According to HSE06@PBE, a nanosheet of ordered GaSe₀.₅S₀.₅ in P-3m1 (2 layers thick) has an E_vac − E_CBM of 3.70 eV.
At the DFT-PBEsol level, ordered Hf₀.₂₅Zr₀.₇₅N in R-3m shows a DOS near E_F (about ±0.4 eV) of 0.303 states/eV per atom.
At the DFT-PBE level, a neutral Nb-on-Ta antisite in Ta2Nb3N5 in P-6m2 (40-atom cell, from the pure elements) shows a formation energy of -0.01 eV.
According to DFT-r2SCAN, a neutral Pt-on-Zr antisite in ZrPtSi in Pnma (24-atom cell, from the pure elements) has a formation energy of 2.76 eV.
At the DFT-PBEsol level, a slab model of the (10-10) surface of cobalt metal (roughly 11 Å in thickness, outermost Co sites occupied by Rh) shows a net spin moment of 1.50 μ_B/atom.
At the DFT-PBEsol level, epsilon-titanium(II) oxide (10-11) (9.5 Å thick) shows a DOS near E_F (about ±0.2 eV) of 0.456 states/eV per atom.
At the HSE06@PBE level, the (001) surface of scheelite-type BaWO4 in I41/a (6.5 Å film) shows an E_vac − E_CBM of 1.68 eV.
According to DFT-PBEsol, bcc elemental iron (110) in Im-3m (5.9 Å thick) has an E_vac − E_F of 5.03 eV. Experimentally, it has a work function of 5 eV (single crystal, (110) face, clean surface).
At the DFT-r2SCAN level, matlockite-type SrFBr in P4/nmm shows a lattice parameter a of 4.226 Å and a lattice constant c of 7.381 Å. In the lab, SrFBr (P4/nmm) shows a = 4.218, c = 7.337 Å (PbFCl type).
At the DFT-PBEsol level, Li₂HOI (001) in Pnma (9.7 Å thick) shows an E_vac − E_CBM of 1.96 eV.
According to PET-OMAD-S (machine-learned potential), InSb₂Ga₆Al₃P₁₂ in C2 (remark: doubtful: the cell and its end members may not have kept one structure) has a mixing enthalpy with respect to Amm2 InGa₂AlP₄ and Amm2 SbGa₂AlP₄ of -0.583 meV/atom.
At the DFT-HSE06 level, P_Se (5-fold site) in ThMnSe₃ in Cmcm (8.33% P-doped) (remark: not the ground state) shows a net μ_spin per cell of 19 μB and a maximum local spin moment of 4.290 μB.
According to DFT-PBE, neutral Va_Al (next to 8 Al, 2 Ta and 2 Ti) in TiTaNbAl₉ in Fmm2 (vs. pure elements, 36 atoms/cell) has a formation energy of 2.53 eV.
According to SevenNet-l3i5 (machine-learned potential), monoclinic gallium sesquioxide (100) (6.1 Å thick) has a surface energy of 0.40 J/m^2.
At the PET-OMat-S (machine-learned potential) level, PtHgSn (110) in F-43m (4.5 Å thick) shows a surface energy of 0.61 J/m^2.
According to DFT-PBE, LiAuO (100) in I4/mmm (13.8 Å thick) has a surface energy of 1.60 J/m^2.